Calculated properties

single zirconium atom substituted into the copper lattice 2.5 Å beneath the (110) face by rev-vdW-DF2 (remark: this method missed its lab check on pure metals) => Zr_Cu defect formation energy with chemical potentials from solid Zr and solid Cu 0.16 eV, ΔE$_{seg}$ (this site minus the equivalent site at 3.7 Å depth) -0.28 eV
single hafnium atom in place of Ti in the top plane of the Si/Ti-terminated C54 TiSi$_{2}$ (131) surface, lattice parameters a < b < c by BEEF-vdW on rescaled rev-vdW-DF2 geometries (remark: the same calculation in rev-vdW-DF2 missed its lab check on pure metals) => Hf_Ti defect formation energy with chemical potentials from solid Hf and solid Ti 0.19 eV, ΔE$_{seg}$ (this site minus the equivalent site at 4.6 Å depth) -0.19 eV
one W atom filling a single Si vacancy 2.6 Å beneath the Si/Ti-terminated (0001) facet of Ti$_{5}$Si$_{3}$ by BEEF-vdW on rescaled rev-vdW-DF2 geometries (remark: the same calculation in rev-vdW-DF2 missed its lab check on pure metals) => W_Si defect formation energy with chemical potentials from solid W and solid Si 2.89 eV
single Sb-for-Si substitution in the terminating Ni/Si plane of NiSi(010), indices refer to a cell with b < a < c by rev-vdW-DF2 (remark: this method missed its lab check on pure metals) => reaction energy of Sb-for-Si substitution by SbH$_{3}$ gas, with 3/2 H$_{2}$(g) and solid Si as by-products -2.06 eV, ΔE$_{seg}$ (this site minus the equivalent site at 5.0 Å depth) -2.13 eV
hexagonal MoSi$_{2}$(10-11) surface (Si-terminated) containing one Zr-on-Mo point defect at a depth of 1.7 Å by BEEF-vdW on rescaled rev-vdW-DF2 geometries (remark: the same calculation in rev-vdW-DF2 missed its lab check on pure metals) => Zr_Mo defect formation energy with chemical potentials from solid Zr and solid Mo -0.47 eV, ΔE$_{seg}$ (this site minus the equivalent site at 4.6 Å depth) -0.73 eV
single Ga-for-Al substitution in the terminating Al plane of NiAl(100) by RPBE on rescaled rev-vdW-DF2 geometries (remark: the same calculation in rev-vdW-DF2 missed its lab check on pure metals; the clean slab may be magnetic) => reaction energy of Ga-for-Al substitution by GaH$_{3}$ gas, with 3/2 H$_{2}$(g) and solid Al as by-products -1.06 eV
F in place of one Ru atom in the top plane of the Ru(10-11) surface, F relaxes off the site by BEEF-vdW on rescaled rev-vdW-DF2 geometries (remark: the same calculation in rev-vdW-DF2 missed its lab check on pure metals) => substitution energy of F for Ru (F referenced to gas-phase HF minus ½ H$_{2}$, Ru to solid Ru) 0.15 eV, ΔE$_{seg}$ (this site minus the equivalent site at 4.4 Å depth) -4.23 eV
single zirconium atom substituted into the aluminum lattice 2.4 Å beneath the (111) face by BEEF-vdW on rescaled rev-vdW-DF2 geometries (remark: the same calculation in rev-vdW-DF2 missed its lab check on pure metals) => Zr_Al defect formation energy with chemical potentials from solid Zr and solid Al -1.08 eV, ΔE$_{seg}$ (this site minus the equivalent site at 4.7 Å depth) 0.24 eV